Simulation summary

We ran r²SCAN+rVV10 on MnSn3Te4 (Cmmm, no. 65) (remark: metallic, and in good metals electrons carry most of the heat) and found that its bulk over shear modulus is 1.74, its longitudinal sound speed is 3.68 km/s, its transverse sound speed is 2.10 km/s, its mean sound speed is 2.33 km/s, its Debye temperature is 224 K and its minimum lattice thermal conductivity is 0.46 W/(m K).
When CsCeIn2I6 (R3) is calculated with r²SCAN+U, the volume is 51.3 Å³/atom.
We ran r²SCAN on YMg2CuAu4 (R-3m) and found that its width of hyperbolic range is 0.00 eV and its mean interband ε2 from 800 to 2500 nm is 42.
When SrHf(AsO4)2 (P-3) is calculated with r²SCAN, the electron density of states mass is 0.56 m_e, the effective density of conduction states at 300 K is 1.1e+19 per cm³, the distance to the next conduction band is 0.39 eV, the hole mass is 4.3 m_e, the hole density of states mass is 5.2 m_e and the effective density of valence states at 300 K is 3e+20 per cm³.
When AgMnIO6 (P312, no. 149) is calculated with r²SCAN, the electron mass (in the ab plane) is 0.74 m_e and the electron mass (along c) is 1.5 m_e.
We ran r²SCAN on Eu2Cu5Al5 (Pmmm, no. 47) and found that its energy of formation is -0.37 eV/atom.
We ran r²SCAN+rVV10 on pentahydrite (MgSO4·5H2O) and found that its distance to the next valence band is 0.00 eV.
When Sr3P14 (P21/c, no. 14) is calculated with r²SCAN, the mean Bader basin volume (Sr) is 20.5 Å³ and the mean Bader basin volume (P) is 24.6 Å³.
When Cr6AlSi (Pm-3, no. 200) is calculated with r²SCAN, the electrons per atom (filled shells, Cr 3d) is 5.2, the band centre from the Fermi level (filled shells, Cr 3d) is -2.30 eV, the electrons per atom (filled shells, Al 3p) is 2.5, the band centre from the Fermi level (filled shells, Al 3p) is -3.29 eV, the electrons per atom (filled shells, Si 3p) is 3.0 and the band centre from the Fermi level (filled shells, Si 3p) is -4.20 eV.
When MnAg2Au8 (C2/m, no. 12) is calculated with r²SCAN, the magnetisation is 0.28 T and the spin polarisation at Fermi level is -3 %.
When double perovskite Cs2AgInBr6 (Fm-3m) is calculated with r²SCAN+rVV10, the field gradient Vzz (Cs) is 0.00 ×10²¹ V/m², the field gradient Vzz (Ag) is 0.00 ×10²¹ V/m², the field gradient Vzz (In) is 0.00 ×10²¹ V/m², the field gradient Vzz (Br) is 31.2 ×10²¹ V/m², the field gradient's asymmetry (Br) is 0.00 and the quadrupole coupling size (Br) is 233 MHz.
We ran r²SCAN on CeSm5N6 (C2/m, no. 12) and found that its volume is 16.0 Å³/atom.